formula  symmetry  case  method  remark  isotropic HFCC of ²⁹Si [MHz]  ²⁹Si anisotropic hyperfine parameter b (with A∥ = a + 2b) [MHz]
diamond cubic Si  Fd-3m  Al on Si's site next to interstitial Fe, charge 0, spin 3/2, about Cs symmetry, nucleus: Si with 3 Si at 2.35 to 2.36 Å, 1 Al at 2.49 Å and 1 Fe at 2.68 Å, 2.68 Å from the atom with the most spin  HSE06  the isotropic part lacks core polarization  -10.1  -1.71
4H-SiC  P63mc  F on C's site next to a vacancy of Si, 4H polytype, charge +1, spin 1, on the hexagonal site of Si and the quasi-cubic site of C, about Cs symmetry, nucleus: Si with 4 C at 1.83 to 1.90 Å, 1.83 Å from the atom with the most spin, mean of 2 alike, the higher in isotropic coupling's size of 2 such  HSE06  the isotropic part lacks core polarization  11.3  -0.47
beta-Si3N4  -  V_N-Ti_Si pair, charge -3, spin 1, on the N site with 3 Si at a mean 1.74 Å, about Cs symmetry, nucleus: Si with 4 N at 1.65 to 1.76 Å, 3.31 Å from the atom with the most spin, mean of 2 alike  PBEsol on HSE06 geometries  the ground state is unsure; the isotropic part lacks core polarization  -27.2  -1.01
α-quartz SiO2  -  H_i-As_Si pair, charge +1, spin 1/2, about C1 symmetry, nucleus: Si with 4 O at 1.60 to 1.65 Å, 3.19 Å from the atom with the most spin  r2SCAN on HSE06 geometries  this charge is never the stable one; the isotropic part lacks core polarization  -15.8  -1.46